First-principles data

A substitutional Si impurity at the vanadium site in AgZnVO₄ (space group I-4) (in equilibrium with the phases into which the crystal would decompose) was studied in r2SCAN with HSE06 band edges (remark: further charges may be stable), where its energy of formation for net charge 0 with the electron chemical potential at the VBM equals 1.25 eV and its energy of formation for net charge -1 with the electron chemical potential at the VBM equals 2.65 eV.
A substitutional Nb impurity at the W site in tetragonal double perovskite Sr₂CaWO₆ (in the growth that favours it most) was studied in r2SCAN with HSE06 band edges (remark: The perfect crystal gains by a distortion that a defect or a carrier set off in another calculation, so it is probably unstable at 0 K, and these numbers are for the undistorted form), where its energy of formation for net charge 0 with the electron chemical potential at the VBM equals 1.13 eV and its energy of formation for net charge -1 with the electron chemical potential at the VBM equals 2.57 eV.
Within r2SCAN+rVV10 with HSE06 band edges, S on Cl's site in WO2Cl2 (space group Pmc21) (in equilibrium with the phases into which the crystal would decompose) (remark: further charges may be stable) is found to have an energy of formation for net charge +1 with the electron chemical potential at the VBM of 0.02 eV.
A Mg-on-Sb antisite in wurtzite-derived Mg₂SbN₃ (in equilibrium with the phases into which the crystal would decompose) was studied in r2SCAN with HSE06 band edges, where its energy of formation for net charge -2 with the electron chemical potential at the VBM equals 7.38 eV and its energy of formation for net charge -3 with the electron chemical potential at the VBM equals 10.22 eV.
Within r2SCAN with HSE06 band edges, a substitutional Ta impurity at the Mo site in MoO₃ (space group Pna2₁) (in the growth that favours it most) is found to have an energy of formation for net charge +2 with the electron chemical potential at the VBM of -0.96 eV.
Within r2SCAN with HSE06 band edges, Nb on Ti's site in Sr5Ti2N6 (space group C2/c) (in the growth that favours it most) (remark: further charges may be stable) is found to have an energy of formation for net charge +1 with the electron chemical potential at the VBM of -0.90 eV and an energy of formation for net charge 0 with the electron chemical potential at the VBM of 1.05 eV.
Within r2SCAN with HSE06 band edges, a substitutional S impurity at the N site in Zn₂AlO₂N (space group Cmc2₁) (in equilibrium with the phases into which the crystal would decompose) (remark: further charges may be stable) is found to have an energy of formation for net charge +1 with the electron chemical potential at the VBM of -0.04 eV.
Within r2SCAN with HSE06 band edges, substitutional Sb in open-framework Si (Si24) (site 8f at 0 0.24 0.05, in the growth that favours it most) (remark: further charges may be stable) is found to have an energy of formation for net charge +1 with the electron chemical potential at the VBM of 0.28 eV and an energy of formation for net charge 0 with the electron chemical potential at the VBM of 1.28 eV.
Ba on Y's site in Ba2YTaO6 (space group Fm-3m) (in the growth that favours it most) was studied in r2SCAN with HSE06 band edges (remark: further charges may be stable; The perfect crystal gains by a distortion that a defect or a carrier set off in another calculation, so it is probably unstable at 0 K, and these numbers are for the undistorted form), where its energy of formation for net charge 0 with the electron chemical potential at the VBM equals 1.92 eV and its energy of formation for net charge -1 with the electron chemical potential at the VBM equals 2.98 eV.
F on O's site in CuNbO3 (space group C2/m) (site 4i at 0.32 0 0.98, in the growth that favours it most) was studied in r2SCAN with HSE06 band edges (remark: further charges may be stable), where its energy of formation for net charge +1 with the electron chemical potential at the VBM equals -0.25 eV.
As on Si's site in Ag2SiO3 (space group P212121) (in equilibrium with the phases into which the crystal would decompose) was studied in r2SCAN with HSE06 band edges, where its energy of formation for net charge +1 with the electron chemical potential at the VBM equals -0.08 eV.
Within r2SCAN with HSE06 band edges, a native Bi interstitial in eulytite-type Bi₄Ge₃O₁₂ (in the growth that favours it most) is found to have an energy of formation for net charge +1 with the electron chemical potential at the VBM of 0.87 eV.
Within r2SCAN with HSE06 band edges, a substitutional Si impurity at the vanadium site in β-AgVO₃ (space group Cm) (site 2a at 0.87 0 0.3, in equilibrium with the phases into which the crystal would decompose) is found to have an energy of formation for net charge 0 with the electron chemical potential at the VBM of 2.54 eV and an energy of formation for net charge -1 with the electron chemical potential at the VBM of 3.35 eV.
Within r2SCAN with HSE06 band edges, a substitutional Co impurity at the W site in Aurivillius-phase Bi₂W₂O₉ (space group Pbcn) (in the growth that favours it most) (remark: further charges may be stable) is found to have an energy of formation for net charge +2 with the electron chemical potential at the VBM of 2.27 eV, an energy of formation for net charge +1 with the electron chemical potential at the VBM of 3.35 eV, an energy of formation for net charge 0 with the electron chemical potential at the VBM of 4.87 eV, an energy of formation for net charge -1 with the electron chemical potential at the VBM of 5.84 eV, an energy of formation for net charge -2 with the electron chemical potential at the VBM of 7.03 eV and an energy of formation for net charge -3 with the electron chemical potential at the VBM of 8.70 eV.
A substitutional Sb impurity at the Sn site in Ti₃Sn₇O₂₀ (space group Cmmm) (site 4l at 0 0.5 0.1, in the growth that favours it most) was studied in r2SCAN with HSE06 band edges, where its energy of formation for net charge 0 with the electron chemical potential at the VBM equals 0.27 eV.
Within r2SCAN with HSE06 band edges, interstitial Ge in Sr7GeN6 (space group Pbcn) (in equilibrium with the phases into which the crystal would decompose) is found to have an energy of formation for net charge +4 with the electron chemical potential at the VBM of -0.75 eV, an energy of formation for net charge +3 with the electron chemical potential at the VBM of 0.32 eV and an energy of formation for net charge +2 with the electron chemical potential at the VBM of 0.33 eV.
Within r2SCAN with HSE06 band edges, a substitutional Pr impurity at the Ca site in Ca₂TiSnSi₂O₁₀ (space group P-1) (in the growth that favours it most) (remark: further charges may be stable) is found to have an energy of formation for net charge 0 with the electron chemical potential at the VBM of 0.68 eV.
W on Nb's site in Nb2O5 (space group P1) (site 1a at 0.71 0.47 0.0, in the growth that favours it most) was studied in r2SCAN with HSE06 band edges (remark: further charges may be stable), where its energy of formation for net charge +1 with the electron chemical potential at the VBM equals -2.87 eV and its energy of formation for net charge 0 with the electron chemical potential at the VBM equals 0.17 eV.
A substitutional W impurity at the Ta site in Li₈Ta₂O₉ (space group P-1) (site 2i at 0.24 0.13 0.64, in the growth that favours it most) was studied in r2SCAN with HSE06 band edges, where its energy of formation for net charge +1 with the electron chemical potential at the VBM equals -3.46 eV, its energy of formation for net charge 0 with the electron chemical potential at the VBM equals 0.85 eV, its energy of formation for net charge -1 with the electron chemical potential at the VBM equals 5.88 eV, its energy of formation for net charge -2 with the electron chemical potential at the VBM equals 11.02 eV and its energy of formation for net charge -3 with the electron chemical potential at the VBM equals 16.84 eV.
Within r2SCAN with HSE06 band edges, a substitutional Cl impurity at the O site in Sr₄Bi₂O₉ (space group P2₁/c) (site 4e at 0.46 0.03 0.69, in equilibrium with the phases into which the crystal would decompose) (remark: further charges may be stable) is found to have an energy of formation for net charge +1 with the electron chemical potential at the VBM of 0.02 eV.
H at an interstitial site in ilmenite-type TiSnO₃ (space group R-3) (in the growth that favours it most) was studied in r2SCAN+rVV10 with HSE06 band edges (remark: further charges may be stable), where its energy of formation for net charge +1 with the electron chemical potential at the VBM equals 0.22 eV.
Within r2SCAN with HSE06 band edges, a substitutional Ta impurity at the Zr site in HfZrO₄ (space group Cmmm) (in the growth that favours it most) (remark: further charges may be stable) is found to have an energy of formation for net charge 0 with the electron chemical potential at the VBM of 0.45 eV.
A native O interstitial in Zn₄V₂O₉ (space group P2₁) (in the growth that favours it most) was studied in r2SCAN with HSE06 band edges, where its energy of formation for net charge +2 with the electron chemical potential at the VBM equals 0.98 eV.
A substitutional Se impurity at the Cl site in ScOCl (space group Pmmn) (in the growth that favours it most) was studied in r2SCAN+rVV10 with HSE06 band edges (remark: further charges may be stable), where its energy of formation for net charge +2 with the electron chemical potential at the VBM equals -1.30 eV.
Within r2SCAN with HSE06 band edges, a substitutional Fe impurity at the Mg site in Mg₂InPN₄ (space group Pmn2₁) (in equilibrium with the phases into which the crystal would decompose) is found to have an energy of formation for net charge +3 with the electron chemical potential at the VBM of -1.08 eV, an energy of formation for net charge +2 with the electron chemical potential at the VBM of -1.22 eV and an energy of formation for net charge 0 with the electron chemical potential at the VBM of 0.30 eV.
An In-on-W antisite in CuInW₂O₈ (space group C2/c) (in the growth that favours it most) was studied in r2SCAN with HSE06 band edges (remark: further charges may be stable), where its energy of formation for net charge -3 with the electron chemical potential at the VBM equals 3.61 eV.
Within r2SCAN with HSE06 band edges, a Zn-on-N antisite in Ca₂ZnN₂ (space group I4/mmm) (in the growth that favours it most) (remark: further charges may be stable) is found to have an energy of formation for net charge +3 with the electron chemical potential at the VBM of 0.76 eV and an energy of formation for net charge +2 with the electron chemical potential at the VBM of 1.42 eV.
Within r2SCAN with HSE06 band edges, a native N interstitial in BaSiN₂ (space group Cmce) (in the growth that favours it most) is found to have an energy of formation for net charge -3 with the electron chemical potential at the VBM of 11.46 eV.
Within r2SCAN with HSE06 band edges, a substitutional Cl impurity at the O site in Ca₄Nb₂O₉ (space group P2₁/c) (site 4e at 0.17 0.17 0.55, in the growth that favours it most) (remark: further charges may be stable) is found to have an energy of formation for net charge +1 with the electron chemical potential at the VBM of -2.34 eV and an energy of formation for net charge 0 with the electron chemical potential at the VBM of 2.05 eV.
Within r2SCAN with HSE06 band edges, W on Mo's site in WMoO6 (space group Amm2) (in the growth that favours it most) is found to have an energy of formation for net charge 0 with the electron chemical potential at the VBM of 0.03 eV.
Ca vacancy in CaGa2Se4 (space group Fddd) (site 8b at 0.12 0.12 0.62, in the growth that favours it most) was studied in r2SCAN with HSE06 band edges, where its energy of formation for net charge +2 with the electron chemical potential at the VBM equals 0.86 eV.
Within r2SCAN with HSE06 band edges, a native Ba interstitial in Ba(PF₆)F (space group P-1) (in the growth that favours it most) (remark: further charges may be stable) is found to have an energy of formation for net charge +1 with the electron chemical potential at the VBM of 0.42 eV.